Hf2VSnS8 (space group P2/m), sheet, 2 layers | HSE06+D3(BJ) | max. atomic spin moment m_s: 1.078 μB
WHfMn2O8 (space group Cmmm, No. 65) | PBEsol+U (remark: not the ground state) | max. atomic spin moment m_s: 3.795 μB
Ni7Ta (space group Fm-3m, No. 225), neutral point defect Ni_Ta, 32-atom cell | PBEsol (remark: doubtful: the run may have ended in a false, metastable or unconverged electronic or spin state) | max. atomic spin moment m_s: 0.322 μB
NiK3O2 (space group P4_2/mnm, No. 136) | HSE06 | max. atomic spin moment m_s: 0.935 μB
CuCaCl4 (space group I4/mcm, No. 140) | HSE06 | max. atomic spin moment m_s: 0.625 μB
Hf3ZrS7Se (space group Pm), neutral S vacancy (site 1 of 7), 24-atom cell | DD-RSH-CAM | max. atomic spin moment m_s: 0.031 μB
ReTl2Br6 (space group C2/m, No. 12) | LDA (remark: not the ground state) | max. atomic spin moment m_s: 2.160 μB
TiCu2F8 (space group P-3m1) | r2SCAN | max. atomic spin moment m_s: 0.829 μB